With PBEsol, we obtain for a 2D slab of monoclinic Sn2VS2Se4 in C2/m, No. 12 (2 monolayers) (remark: doubtful: the cells may differ in a second way, such as a distortion that only some of them made, so their differences needn't come from the stated change) an E_vac − EF of 5.65 eV.

With revPBE, we obtain for the (10-10) hexagonal SnIn surface in P63/mmc, No. 194 (15.9 Å thick layer) an E_vac − EF of 3.92 eV.

Calculations on a (001) slab of AgAu4 (~7 Å slab cut parallel to {110} of the cubic parent structure, with Pt occupying the outermost Au sites) with PBEsol yield an E_vac − EF of 5.33 eV.

Calculations on the (11-20) surface of WSiC2 in P3m1 (4.7 Å film) with PBEsol yield an E_vac − EF of 4.52 eV.